{"compound": "4-layer stack of H-MoTe2 in AbA BcB CaC AbA stacking", "system": "bottom-up stacking notation, uppercase anions, clamped-ion calculation with symmetric dual-gate doping and 300 K carriers", "method": "rev-vdW-DF2", "remark": "not checked against measurements; rough if the carriers fill a light pocket", "Fermi level (VBM set to zero) when doped with 3×10¹³ holes per square centimetre [meV]": 4, "Fermi level (VBM set to zero) when doped with 1×10¹³ holes per square centimetre [meV]": 29, "Fermi level (VBM set to zero) when doped with 0.3×10¹³ holes per square centimetre [meV]": 62, "Fermi level relative to the conduction band minimum at an electron density of 0.3×10¹³ cm⁻² [meV]": -74, "Fermi level relative to the conduction band minimum at an electron density of 1×10¹³ cm⁻² [meV]": -41, "Fermi level relative to the conduction band minimum at an electron density of 3×10¹³ cm⁻² [meV]": -7}
{"compound": "3-layer stack of InSe in AbbA BccB AbbA stacking", "system": "bottom-up stacking notation, uppercase anions, clamped-ion calculation with symmetric dual-gate doping and 300 K carriers", "method": "r2SCAN+rVV10", "remark": "not checked against measurements; rough if the carriers fill a light pocket", "Fermi level (VBM set to zero) when doped with 3×10¹³ holes per square centimetre [meV]": 11, "Fermi level (VBM set to zero) when doped with 1×10¹³ holes per square centimetre [meV]": 47, "Fermi level (VBM set to zero) when doped with 0.3×10¹³ holes per square centimetre [meV]": 81, "Fermi level relative to the conduction band minimum at an electron density of 0.3×10¹³ cm⁻² [meV]": 53, "Fermi level relative to the conduction band minimum at an electron density of 1×10¹³ cm⁻² [meV]": 128, "Fermi level relative to the conduction band minimum at an electron density of 3×10¹³ cm⁻² [meV]": 368}